Simulation summary

Formula; Space group; Method; Result; experiment
CoCaCs2O4; I-4, #82; r2SCAN+U; "mass density 4.35 g/cm^3; decomposition energy (negative if stable) 86 meV per atom"; -
Ta2ScFeO8; P2/m, #10; r2SCAN+U; "mass density 7.10 g/cm^3; decomposition energy (negative if stable) 45 meV per atom"; -
NbNaSe2; P6_3/mmc, #194; r2SCAN+rVV10; "mass density 5.65 g/cm^3; decomposition energy (negative if stable) 12 meV per atom; atomization energy per atom 4.52 eV per atom"; -
PdMg3; Cmcm, #63; DFT-r2SCAN; "mass density 3.87 g/cm^3; decomposition energy (negative if stable) 33 meV per atom; atomization energy per atom 2.69 eV per atom; electronic DOS g(E_F) 0.33 per eV per atom"; -
Sn4Zn2Mn6Mg; Amm2, #38; DFT-r2SCAN; "mass density 6.75 g/cm^3; atomization energy per atom 2.88 eV per atom; electronic DOS g(E_F) 0.576 per eV per atom"; -
Ni8Sr8O23; P6_3/mmc, #194; r2SCAN+U; "mass density 5.37 g/cm^3; decomposition energy (negative if stable) 70 meV per atom"; -
Ba3MgSi2; P21/m; DFT-PBE; "mass density 4.12 g/cm^3; decomposition energy (negative if stable) 41 meV per atom; atomization energy per atom 3.04 eV per atom; electronic DOS g(E_F) 0.098 per eV per atom"; -
VMgF4; Cmmm, #65; r2SCAN+U; "mass density 3.58 g/cm^3; decomposition energy (negative if stable) 5 meV per atom"; -
PbBa2I3F3; P4/nmm, #129; r2SCAN+rVV10; "mass density 6.18 g/cm^3; decomposition energy (negative if stable) 26 meV per atom; atomization energy per atom 4.32 eV per atom"; -
TaVO4; C2/m; DFT-r2SCAN; "mass density 7.41 g/cm^3; atomization energy per atom 6.90 eV per atom"; -
CoGe; Pnma; DFT-r2SCAN; "mass density 8.37 g/cm^3; decomposition energy (negative if stable) -84 meV per atom; atomization energy per atom 4.41 eV per atom"; CoGe (Ni3Sn4 type, C2/m): density 8.24 g/cm³ (pycnometric)
Hg3Ba2O4I2; C2/m, #12; DFT (LDA); mass density 7.31 g/cm^3; -
Al4IrCaSi2; P4/mmm, #123; DFT-r2SCAN; "mass density 4.58 g/cm^3; decomposition energy (negative if stable) -35 meV per atom; atomization energy per atom 4.71 eV per atom; electronic DOS g(E_F) 0.18 per eV per atom"; -
LiTlO; R-3m; r2SCAN+rVV10; "mass density 8.27 g/cm^3; decomposition energy (negative if stable) 18 meV per atom; atomization energy per atom 3.60 eV per atom"; -
Au2TlP2; Cmcm; DFT-r2SCAN; "mass density 10.31 g/cm^3; decomposition energy (negative if stable) -75 meV per atom; atomization energy per atom 3.34 eV per atom; electronic DOS g(E_F) 0.29 per eV per atom"; -
CoFeYH6; R3m, #160; DFT-r2SCAN; "mass density 4.88 g/cm^3; decomposition energy (negative if stable) 123 meV per atom; atomization energy per atom 3.31 eV per atom"; -